DFT results

Crystal  Space group  System  Functional  Result
Ag1 As6 Cu1 Si4  No. 8  -  DFT-PBEsol  crystal density 4.782 g/cm^3; mean NN distance 2.354 Å; unit-cell edge length a 6.833 Å; cell parameter along the b axis 11.66 Å; length of lattice vector c 6.830 Å; angle β between the conventional lattice vectors a and c 110.7 degrees
B2 W0.5Mo0.5  No. 221  -  DFT-PBEsol  cell volume per atom 15.5 A^3/atom
Ga2 S1 Se2  No. 12  lattice fixed to that of Sc2SSe2  CAM-B3LYP  calculated smallest valence-to-conduction band gap at the same k-point 3.606 eV
monteponite (CdO)  -  +1% isotropic strain within the (110) plane  PET-MAD-S 1.6 (machine-learned potential)  strain-induced change in total energy 1.769 meV/atom; mean in-plane stress σ_∥ (positive = tensile) 2.166 GPa